With rev-vdW-DF2, we obtain for Rh(Me-amd)(CO)2 adsorbed on Rh(111) precovered with 10.2 H per nm² (1.57 nm² cell, Me-amd: N,N'-dimethylacetamidinate) (remark: a ligand is bound by another atom than usual) a shortest Rh(adsorbate)–Rh(surface) bond length of 2.62 Å, a shortest adsorbate-to-substrate N–Rh bond distance of 2.17 Å, a shortest adsorbate-to-substrate C–Rh bond distance of 1.95 Å, a longest Rh-N bond length in the adsorbate of 2.08 Å, a longest C-N bond length in the adsorbate of 1.47 Å and a longest Rh-C bond length in the adsorbate of 2.53 Å.
Calculations on AgBiP2Se6 monolayer, CuInP2S6 structure type (relaxed from a polar start, dipole pointing up) with LDA (remark: the same calculation in r2SCAN+rVV10 missed its lab check) yield a mobile-ion displacement above the layer middle of 0.602 Å.
With rev-vdW-DF2, we obtain for Hf(NH2)(HF)F* formation from Hf(NH3)F2* on Hf/N-terminated HfN(100) (remark: this method puts whole depositions too far uphill) a ΔE_rxn (species adsorbed separately) of 1.41 eV.
Calculations on V_O with added F near the a-La2O3/a-SiO2 interface (2.4 Å into the amorphous La2O3 from interface 1) with HSE06 (remark: one site in one model; not checked against measurements) yield a fluorine binding energy (positive when bound, relative to the free atom) for a charge-conserving reaction at q = +1 of 6.89 eV and a fluorine binding energy (positive when bound, relative to the free atom) for a charge-conserving reaction at q = 0 of 6.64 eV.
With HSE06, we obtain for V_N near the HfO2/GaN(0001) interface (4.1 Å into the GaN from interface 1, the Ga face, (0001), of GaN against HfO2, at a site bonded to 4 Ga, Fermi level at the VBM of GaN, against N2 molecules) (remark: one site in one model; not checked against measurements) an E_form(q = +3) of -0.05 eV, an E_form(q = +2) of 0.58 eV, an E_form(q = +1) of 1.07 eV, an E_form(q = 0) of 4.10 eV and an E_form(q = -1) of 7.13 eV.
Calculations on the reaction Co(acac)2* → Co(CH3C(O)CHC(CH2)O)(acac)* + H* on Co/Si-terminated CoSi(100) precovered with 10.2 H per nm² (1.56 nm² cell, acac: acetylacetonate) with harmonic transition-state theory on optB88-vdW//rev-vdW-DF2 (remark: the same calculation in rev-vdW-DF2 missed its lab check on clean surfaces' barriers; may be too fast, as any rise to the separated fragments isn't counted) yield a log10 of the forward rate constant in s⁻¹ at 200 °C of -2.5, a log10 of the forward rate constant in s⁻¹ at 300 °C of 0.0, a log10 of the forward rate constant in s⁻¹ at 400 °C of 1.8 and a log10 γ (reaction probability per gas-phase collision with the surface, no blocking by the layer, 300 °C) of -5.3.
With HSE06, we obtain for the complex formed by indium-site silicon and phosphorus-site oxygen (SiIn–OP) in zinc-blende InP in F-43m, no. 216 (charge +1, spin 1/2, about Cs symmetry, nucleus: In with 3 P at 2.54 to 2.56 Å, with the most spin, mean of 2 alike) (remark: this charge is never the stable one; the isotropic part lacks core polarization) a smallest-magnitude principal value of the ¹¹⁵In hyperfine tensor of 845 MHz, a principal ¹¹⁵In hyperfine coupling constant of intermediate magnitude of 851 MHz and a ¹¹⁵In HFC tensor principal value of greatest magnitude of 1053 MHz.
Calculations on the gas-phase abstraction Ta((CH3)3CN)(N(CH3)2)3 + CH3 → Ta((CH3)3CN)(CH3NCH2)(N(CH3)2)2 + CH4 with r2SCAN-D4//ωB97X-D3(BJ) (remark: the same calculation in ωB97M-V missed its lab check on transition metals' reaction enthalpies) yield a ΔH_r(T = 298 K) of -63.8 kJ mol⁻¹.